[harmonic transition-state theory on optB88-vdW//rev-vdW-DF2] SiHCl₃* → SiCl₃* + H* over Si-terminated CoSi₂(111) in the presence of 0.7 iPr-DAD per nm², 1.49 nm² cell, iPr-dad: 1,4-diisopropyl-1,4-diazabutadiene (remark: the same calculation in rev-vdW-DF2 missed its lab check on clean surfaces' barriers; DFT didn't follow the whole path; may be too fast, as any rise to the separated fragments isn't counted): log10(kf/s⁻¹) at 200 °C = 6.5, log10(kf/s⁻¹) at 300 °C = 7.5, log10(kf/s⁻¹) at 400 °C = 8.2, log10(reaction probability per collision from the gas) at 300 °C, site blocking by the layer ignored = -3.1
[HSE06 hybrid DFT] ceria (CeO2) (Fm-3m), Be on Ce's site (remark: r2SCAN misplaces the host's 4f levels; a charge may not be stable; the host's gap may be too narrow): (+4/+3) transition level above the valence band = 1.05 eV, (+4/+3) transition level below the conduction band = 2.57 eV, (+3/+2) triple donor level above the valence band = 1.27 eV, (+3/+2) triple donor level below the conduction band = 2.36 eV
[PBEsol on r2SCAN geometries] reconstructed bare β-Si₃N₄(0001), one impact of a neutral 25 eV Ne atom, incidence along the surface normal, lateral distance 1.78 Å to the N atom 0.8 Å below the top and 0.46 Å to the Si atom 1.9 Å below the top, slab temperature 0 K, at peak projectile force (remark: not checked against measurements; one trajectory, not a mean): potential energy referenced to the undisturbed surface and a distant projectile = 15.00 eV
[transition-state theory on RPBE with r2SCAN+rVV10's prefactor] single silver adatom at an A-type step, with its square microfacet, on Re(0001) (remark: the same calculation in r2SCAN+rVV10 missed its lab check on barriers): terrace hopping rate per path at 25 °C = 4.6e+10 s⁻¹
[LAK ΔSCF on r2SCAN geometries] amorphous mixed oxide of indium, gallium and zinc in the atomic proportions 5:1:3, O atom (neighbours Zn at 1.99 Å (which has 3 O), In at 2.13 Å (5 O), In at 2.25 Å (6 O), In at 2.41 Å (5 O); 2.51 Å from the defect) at an O vacancy (charge 0; the missing O was bonded to 2 In and 2 Zn; nearest metals Zn at 1.6 Å, Zn at 1.7 Å, In at 2.0 Å, In at 2.3 Å and Ga at 3.3 Å) (remark: not checked against measurements; a learned potential made the glass; the structure isn't a minimum in HSE06): XPS chemical shift ΔEb of the O 1s level relative to its mean in the defect-free film = -0.58 eV
[r2SCAN meta-GGA] amorphous In-Ga-Zn oxide (In:Ga:Zn = 3:2:1), O atom (neighbours Ga at 2.02 Å (which has 4 O), In at 2.17 Å (6 O), In at 2.23 Å (6 O), In at 2.23 Å (5 O); 2.44 Å from the defect) at an O vacancy holding one H (charge +1; as H on metal; the missing O was bonded to 2 In and 1 Ga; nearest metals Ga at 1.8 Å, In at 2.2 Å, In at 2.3 Å, In at 3.6 Å and Ga at 3.7 Å) (remark: such values missed their lab check; a learned potential made the glass): C_Q(¹⁷O) = 3.16 MHz, quadrupolar asymmetry parameter ηQ = 0.46
[DD-PBE0] an O vacancy in amorphous Ga-Sn oxide (Ga:Sn = 1:1) (remark: a learned potential made the glass; not checked against measurements; some of its traps are shallow in r2SCAN, and may ionise in a larger cell; at some sites another trap is over 1 eV lower): standard deviation of the (+2/0) charge transition level over sites = 0.58 eV, spread (1σ) of the +2/0 defect transition level over sites, once any downhill hop has occurred in each charge state = 0.59 eV, standard deviation among sites of the +2/0 charge transition level, both charge states confined to one site = 0.48 eV
[PBEsol ΔSCF on r2SCAN+rVV10 geometries] AlN(10-10), with one F on each top Al and one H on each top N, surface Al atom (bonded to F and 3 N, and to N of the adsorbate; 1.2 Å below the adsorbate-free surface's top heavy atom) beside intact adsorbed Hf(NMe2)4, coverage 1.08 × 10¹⁴ cm⁻² (remark: its lab check passed, but had no case like this; its calibration, in a metal, may not carry over): EB(Al 2p3/2) (adsorbate-free surface E_vac = 0, calibrated to one experimental line) = 80.48 eV
[optB88-vdW//rev-vdW-DF2] Al(CH3CH(CH2)CH3)3 adsorbed on Al-terminated RuAl(100) precovered with 14.9 Al per nm², simulation cell of 1.61 nm² in the surface plane (remark: the same calculation in rev-vdW-DF2 missed its lab check on clean surfaces; an adsorbed state may be short-lived; the layer is metastable; the clean surface was searched harder than the layer; it binds differently on the clean surface): ΔΔE_ads vs. clean surface (positive = weaker binding) = 0.40 eV
[HSE06 ΔSCF] Si₄O₅N₂ film on the Si(001) substrate, added N atom (bonded to 1 H at 1.02 Å and 2 Si at 1.69 to 1.74 Å; 0.2 Å into the amorphous Si4O5N2 from the interface) at an O vacancy with added NH (charge 0; 0.2 Å into the amorphous Si4O5N2 from the interface) in a stack (remark: atoms' shifts narrowly missed their lab check; one small model of the interface): core-level shift (CLS) of N 1s from its mean binding energy inside the pristine (defect-free) amorphous Si₄O₅N₂ = -0.60 eV
[PBEsol on HSE06 geometries] SiO₂ film on the Si(001) substrate, O dangling bond (backed by one Si) with added CH3 (charge 0; 4.8 Å into the amorphous SiO2 from the interface; nearest its centre are C at 0.1 Å, H at 1.1 Å and H at 1.1 Å) in a stack (remark: atoms' shifts narrowly missed their lab check; one small model of the interface): initial-state Si 2p binding energy shift due to the defect, for a single atom 3.5 Å from the defect centre = 0.03 eV, initial-state O 1s binding energy shift due to the defect, for a single atom 3.5 Å from the defect centre = 0.08 eV, initial-state contribution to the defect-induced Si 2p binding-energy shift ΔEB, averaged over 2 atoms at a distance of 3.6 Å from the defect center = 0.01 eV, initial-state O 1s binding energy shift due to the defect, for a single atom 3.6 Å from the defect centre = 0.05 eV, initial-state O 1s core-level shift (CLS) in binding energy due to the defect for a single atom at 3.7 Å from its centre (lower in value of 2 inequivalent sites there) = -0.08 eV, defect-induced ΔEB(O 1s) (initial state, one atom 3.7 Å from the defect center, higher of 2 distinct values there) = 0.10 eV
[HSE06 hybrid DFT] bixbyite In₂O₃ (Ia-3), Mo_In–Oᵢ center, charge 0, spin 1/2, on the In site with 6 O at a mean 2.19 Å, about C1 symmetry, nucleus: O with 1 Mo at 1.80 Å and 2 In at 2.21 to 2.30 Å, part of the defect, 1.8 Å from the atom with the most spin: p contribution to the site's PAW-sphere spin magnetisation = -0.031 electrons